{"compound": "AgCu2PS4", "space_group": "Pmn21", "system": "Au at the Cu position (Au(Cu)), 1 in 8", "method": "HSE12", "remark": "doubtful: the cell isn't fully relaxed", "calculated width of the largest electronic gap close to EF [eV]": 3.006, "calculated ε(lowest unoccupied) − ε(highest occupied) [eV]": 3.006}